Computed values

InAl7N8 (Cm, monoclinic), substitutional Pb impurity at the In site, an ordered alloy by DFT (r2SCAN) → distance from the Pb atom to its nearest neighbour, N (charge 0) 2.20 Å, displacement of the Pb atom from the lattice site (charge 0) 0.06 Å, distance from the Pb atom to its nearest neighbour, N (charge -1) 2.25 Å, displacement of the Pb atom from the lattice site (charge -1) 0.14 Å
h-BN, substitutional Pb impurity at the B site by hybrid DFT (HSE06) → distance from the Pb atom to its nearest neighbour, N (charge +1) 1.98 Å, displacement of the Pb atom from the lattice site (charge +1) 1.16 Å, distance from the Pb atom to its nearest neighbour, N (charge 0) 2.07 Å, displacement of the Pb atom from the lattice site (charge 0) 1.00 Å, distance from the Pb atom to its nearest neighbour, N (charge -1) 2.12 Å, displacement of the Pb atom from the lattice site (charge -1) 0.99 Å
wurtzite AlN, substitutional Pb impurity at the Al site by DD-RSH-CAM → distance from the Pb atom to its nearest neighbour, N (charge +1) 2.09 Å, displacement of the Pb atom from the lattice site (charge +1) 0.01 Å, distance from the Pb atom to its nearest neighbour, N (charge 0) 2.20 Å, displacement of the Pb atom from the lattice site (charge 0) 0.05 Å, distance from the Pb atom to its nearest neighbour, N (charge -1) 2.25 Å, displacement of the Pb atom from the lattice site (charge -1) 0.13 Å